DFT results

| Crystal | Symmetry | Case | Functional | Result |
|---|---|---|---|---|
| MnPtPdNi | Pmmm, no. 47 | - | r²SCAN | net spin moment 1.31 μ_B/atom |
| HfZrCl8 | P-1 | 2 + 2 superlattice | MACE-MPA-0+D3(BJ) (machine-learned potential) | polycrystalline shear modulus in the Voigt-Reuss-Hill approximation 7.31 GPa; Hill-averaged Young's modulus 18.58 GPa; ν (Hill average) 0.271 |
| Sc₂AlN₃ | Immm, no. 71 | - | GGA-PBE | directionally averaged hole effective mass (harmonic mean) 0.391 mₑ |
| Fe₂Co₄MnNi | P4/mmm, no. 123 | superlattice period 1 + 1 | MEAM (force field) | V/N 11.3 Å^3/atom |
| Pb₂HfTiN₄ | Cm, no. 8 | superlattice period 1 + 1 | r²SCAN | directionally averaged hole effective mass (harmonic mean) 0.786 mₑ |
| TiMo₂RuN₂ | Imm2, no. 44 | - | PET-OMAD-S (machine-learned potential) | heat of formation -0.58 eV/atom |
| La₆LuSc | Pmm2, no. 25 | superlattice period 2 + 2 | r²SCAN | heat of formation 0.05 eV/atom |
| Nb₂MoWS₂Se₆ | Pmm2, no. 25 | superlattice period 1 + 1 | rVV10 | heat of formation -0.75 eV/atom |
| SnGeSeS | Pm | 2 + 2 superlattice | HSE | computed energy gap 0.45 eV |
| Fe₂Pt₄CuNi | Pmma, no. 51 | superlattice period 2 + 2 | GGA-PBE | average distance between Cu and its 12 nearest neighbours 2.710 Å |
| FeMoCo₃Pt₃ | P-4m2, no. 115 | superlattice period 1 + 1 | GGA-PBE | density ρ 14.14 g/cm^3; mean nearest-neighbor separation 2.623 Å; lattice parameter a 3.799 Å; lattice parameter c 7.439 Å; average distance between Fe and its 12 nearest neighbours 2.633 Å; average distance between Mo and its 12 nearest neighbours 2.703 Å |
| ZrAsBr | - | nanosheet | PBE+D3(BJ) | lattice parameter a 3.785 Å; mean nearest-neighbor separation 2.693 Å; thickness t measured between outermost atomic centres 3.284 Å |